crystal	symmetry	functional	long-wavelength index of refraction	clamped-ion dielectric permittivity ε(∞)	refractive index at a wavelength of 589 nm	Δn (long-wavelength limit)	optical birefringence at 589 nm	Abbe value
trigonal Br8Mn2PuRb	P-3	r2SCAN+U+rVV10 shifted to the HSE06 gap	1.76	3.09	1.79	0.034	0.038	37